DFT results

Formula & Space group & System & Functional & Remark & Result \\
\hline
gas-phase oxidative addition NbHCp2 + SiH4 → NbH2(SiH3)Cp2 & - & - & ωB97X-D3(BJ) & - & Hirshfeld partial charge on the Nb atom of the first reactant 0.39 e; second reactant's reacting Si–H bond length 1.48 Å; Si–H Mayer bond order in the second reactant (reacting bond) 0.96; Hirshfeld charge of the silicon atom in the second reactant 0.29 e \\
the aqueous cleavage of the Si-O bond of SiF3-OHf(OH)3 (a cluster model of a silicate of Hf) by water & - & 3 further explicit waters, in pure water, associative path & PBE0-D3(BJ)/SMD//B3LYP-D4 & this method missed its lab check; the change with temperature is unreliable; the metal has fewer neighbors than in many solids, so may react far more easily than its film; the metal may hold too few waters; forms with a further bridge, which can be much lower, were left out & common logarithm of the transition-state theory (TST) rate per bond per second in pure water at 80 °C 5.6; common logarithm of the transition-state theory (TST) rate per bond per second in pure water at 160 °C 6.8 \\
the gas-phase reaction WCl5 + SiH3NHSiH3 → W(N(SiH3)2)Cl4 + HCl & - & second reactant: a molecular model of an imide bridge; surface modeled: silicon nitride & ωB97M-V//ωB97X-D3(BJ) & not checked against measurements; strong spin-orbit coupling is left out & free enthalpy of reaction Δ$_{r}$G at 100 °C and 1 bar -10.7 kJ/mol; free enthalpy of reaction Δ$_{r}$G at 200 °C and 1 bar -7.7 kJ/mol; free enthalpy of reaction Δ$_{r}$G at 300 °C and 1 bar -5.0 kJ/mol; free enthalpy of reaction Δ$_{r}$G at 400 °C and 1 bar -2.4 kJ/mol \\
3C-silicon carbide & F$\bar{4}$3m & nickel-for-silicon substitution (NiSi), charge -1, 3 unpaired electrons & PBEsol (partly with r2SCAN force constants) + T-matrix & not checked against measurements; the defect's scattering is probably a little low; a charged defect's resonance can depend on the cell's size; leaves out scattering by the defect's spin or reorientation; from a small supercell, whose images affect the defect strongly & lowest resonance frequency of phonon scattering from scattering phase shifts, sharp and broad resonances alike 5.7 THz \\
(101) surface of α-cristobalite SiO$_{2}$ with 4.9 Q³ silanols per nm² & - & reaction O-Si(SiCl3)(OH)2* + H2O → O-Si(OH)3* + SiHCl3 (co-reactant's ligand exchange; following O-H* + Si2Cl6 → O-Si(SiCl3)Cl2* + HCl and then O-Si(SiCl3)Cl2* + H2O → O-Si(SiCl3)Cl(OH)* + HCl and then O-Si(SiCl3)Cl(OH)* + H2O → O-Si(SiCl3)(OH)2* + HCl; the grafted Si is bonded to one O of the surface; SiCl3 = trichlorosilyl), 1.63 nm² cell & r2SCAN+rVV10 & - & energy of the slab's highest occupied state with respect to vacuum prior to reaction -7.78 eV; lowest unoccupied orbital energy of the unreacted slab on the vacuum scale -1.67 eV; surface-normal dipole of the simulation cell at the TS minus that of the surface before reaction (positive outwards) -0.47 e Å; Hirshfeld charge on the reacting O atom in the transition state -0.14 e \\
C-type yttrium oxide & - & antimony-for-yttrium substitution (SbY), on the Y site with 6 O neighbours at a mean 2.28 Å, net spin 0 μB at charge -2 and 1 μB at charge -3 & HISS & it has rearranged away from the named sites; one charge is never the lowest (negative U); one vibration describes it poorly; the host also self-traps holes; from an extrapolated curve; such barriers missed their lab check, and real ones can be far lower & Marcus hole-capture barrier, q = -3 2.03 eV \\
pristine molybdenum (110) substrate & - & Br atom (in BrSi; bonded to Si) of reacted SiBr4 (split into BrSi (on Mo) and 3 × Br (on Mo)), coverage 0.89 per nm² & RPBE ΔSCF on r2SCAN+rVV10 geometries & not checked against measurements; other products may be lower; a charge-transfer final state, so the main line may lie higher & Br 3d5/2 binding energy shift relative to Br bonded to Si in gas-phase SiBr$_{4}$ (work function of the adsorbate-free surface added) -2.94 eV \\
surface-hydroxylated α-Al$_{2}$O$_{3}$(0001) with bridge-bonded OH at an areal density of 15.3 nm⁻² & - & band of the C-C stretch of CH3 bonded to C (mixed with the C-C stretch of C bonded to three C and Ru; skeletal bend at Ru bonded to six C and O; the lower in wavenumber of 2 such; one mode per cell) at the reacting site after the step Ru(dmbd)(CO)3 → Ru(dmbd)(CO)2* + CO (dmbd = 2,3-dimethylbutadiene), 1.4 nm² cell & r2SCAN+rVV10 & not checked against measurements; the product may have lower forms & infrared intensity per cell for polarization perpendicular to the surface 1.5 km/mol \\
hafnium (Hf) & P6$_{3}$/mmc & boron in an interstitial position (B$_{i}$), most stable site, B next to 6 Hf, B taken from α-rhombohedral B & RPBE on rescaled r2SCAN geometries & the same calculation in r2SCAN missed its lab check on heats of solution & E$_{sol}$ (no ZPE) -0.58 eV \\
complex of one nitrogen vacancy and 2 hydrogen atoms near the interface of SiO$_{2}$ on the polar surfaces of Al$_{0.25}$Ga$_{0.75}$N & - & 1.3 Å into the Al0.25Ga0.75N from interface 1, the metal face, (0001), of Al0.25Ga0.75N against SiO2 & HSE06 hybrid DFT & one site in one model; the passivant doesn't stay bonded at the defect; the defect moves or rebonds away from this site & net spin polarization N↑ − N↓ in charge state +1 0.00 Bohr magnetons \\
freestanding (001)-oriented antipolar Pbca ZrO$_{2}$ thin film with a thickness of 6 cation layers & - & indexed on a 10.1 × 5.3 × 5.1 Å cell, bare, doped with 1 Al for Zr and 1 interstitial H per 53 Å² cell, dopants in the outermost cation layer & r2SCAN+rVV10 & not checked against measurements & average change in bond vectors upon doping, cation layer 1 counted from the surface near the dopants 0.23 Å; average change in bond vectors upon doping, cation layer 2 counted from the surface near the dopants 0.05 Å; average change in bond vectors upon doping, cation layer 3 counted from the surface near the dopants 0.01 Å; average change in bond vectors upon doping, cation layer 4 counted from the surface near the dopants 0.01 Å; average change in bond vectors upon doping, cation layer 5 counted from the surface near the dopants 0.00 Å; average change in bond vectors upon doping, cation layer 6 counted from the surface near the dopants 0.00 Å \\
non-crystalline In–Ga–Zn oxide with [In]:[Ga]:[Zn] = 4:2:3 & - & O atom (neighbours Zn at 2.05 Å (which has 4 O), Zn at 2.10 Å (4 O), In at 2.13 Å (3 O), In at 2.16 Å (5 O); 3.5 Å from the defect) at an O vacancy holding one H (charge 0; as H on metal; the missing O was bonded to 3 In and 1 Zn; nearest metals In at 1.9 Å, In at 2.4 Å, Zn at 2.5 Å, In at 2.6 Å and Zn at 3.6 Å) & LAK on r2SCAN geometries & not checked against measurements; a learned potential made the glass; it may ionize in a larger cell; this form is never the stable one in HSE06 & ¹⁷O a$_{iso}$ -57.9 MHz; ¹⁷O hyperfine coupling A$_{xx}$ (smallest-magnitude principal value) -46.8 MHz; intermediate-magnitude ¹⁷O A-tensor principal component -47.5 MHz; largest-magnitude principal component of the oxygen-17 hyperfine interaction -79.5 MHz \\
baddeleyite (zirconia) & - & nickel-for-zirconium substitution (NiZr), charge -2, spin 1, about C1 symmetry, nucleus: O with 2 Zr at 1.97 to 2.09 Å and 1 Ni at 1.98 Å, 1.98 Å from the atom with the most spin & r2SCAN on HSE06 geometries & - & ¹⁷O nuclear quadrupole coupling e²Qq/h -1.08 MHz; net spin within the atom's Voronoi cell 0.055 electrons \\
o-hafnium oxide & Pca2$_{1}$ & pair made of a strontium-for-hafnium substitution and a strontium-for-hafnium substitution (SrHf–SrHf), charge -1, spin 1/2, about C1 symmetry, nucleus: O with 1 O at 2.06 Å and 4 Hf at 2.14 to 2.29 Å, 2.06 Å from the atom with the most spin & r2SCAN on HSE06 geometries & the electron may be partly the host's own & ¹⁷O nuclear quadrupole coupling e²Qq/h -5.52 MHz; net spin within the atom's Voronoi cell 0.345 electrons \\
a Ga vacancy with added H near the interface of Al2O3 on As-terminated In0.5Ga0.5As(001) & - & 5.4 Å into the In0.5Ga0.5As from interface 1, the upper As-terminated (001) face of In0.5Ga0.5As against Al2O3 & HISS & one site in one model; the defect moves or rebonds away from this site; not checked against measurements & energy of reaction for passivation, with the atomic chemical potential fixed by H$_{2}$ molecules and E$_{F}$ at the centre of the In$_{0.5}$Ga$_{0.5}$As band gap (negative if energy is released) 0.09 eV \\
an extra Sb atom in amorphous sp²-bonded BN & - & charge +1, mean over cells' lowest sites & r2SCAN meta-GGA & the glass is a bond-switching model; the guest binds to a flaw of the glass in some cells & Bader charge of Sb 1.10 e; total magnetic moment 0.0 Bohr magnetons \\